We ran DFT-r2SCAN on an O atom (bonded to 1 In and 2 Ga; 2.76 Å from the defect) at an O vacancy (charge 0; the missing O was bonded to 1 Ga and 2 Zn; nearest metals Zn at 1.4 Å, Zn at 1.6 Å, Ga at 1.6 Å, Zn at 3.5 Å and Ga at 3.6 Å) in low-density amorphous InGaZnO₄ (5.24 g/cm³) (remark: such values missed their lab check; a learned potential made the glass) and found that its quadrupole coupling C_Q of ¹⁷O is 5.32 MHz and its field-gradient asymmetry η is 0.68.